Calculated properties

compound	space group	case	functional	result
Sr3NbAl2O9	No. 164	-	MACE-MPA-0 (machine-learned potential)	bulk modulus 156 GPa
Pt3CuAl8	No. 12	Au at the Pt position (Au_Pt) (site 2 of 2), 1 in 9	PET-MAD-S 1.6 (machine-learned potential)	substitution energy 1.44 eV